First-principles data

BiMgRb (space group #129); PET-OMAD-S (machine-learned potential); volume per atom 35.0 Å^3/atom
MnFePtCo9 (space group P3m1), -2% biaxial strain in the (0001) plane; DFT-PBE; volume per atom 11.3 Å^3/atom
Zr2N2O (space group #1), under uniaxial strain of -3% in the [001] direction; DFT-PBE; volume per atom 12.8 Å^3/atom
Ti3HfLa4O14 (space group #166), (0001)-plane biaxial strain: -1.2%; DFT-PBE; volume per atom 13.2 Å^3/atom